Computed values

- amorphous In-Zn oxide (In:Zn = 1:1), In atom (bonded to 5 O and 1 H; to 6 O without the defect; 2.33 Å from the defect) at an O vacancy holding two H (charge +2; as one H on metal and a hydroxyl; the missing O was bonded to 4 In; nearest metals In at 1.9 Å, In at 2.2 Å, In at 2.3 Å, In at 2.3 Å and Zn at 3.5 Å): LAK on r²SCAN geometries (remark: such values missed their lab check, which had only other elements; a learned potential made the glass; the sign means little, as η is near 1) ¹¹⁵In C_Q 132 MHz
- Si–O bond cleavage in SiF3-OSiH3 (a cluster model of SiO2) by H3PO4 in aqueous solution, associative pathway, 3 additional explicit waters, etchant concentration 1 mol/L: DLPNO-CCSD(T)/CBS//B3LYP-D4 plus ωB97M-V/SMD solvation (remark: this method missed its lab check) ΔG(separated reactants → product complex) at 25 °C 43.1 kJ mol⁻¹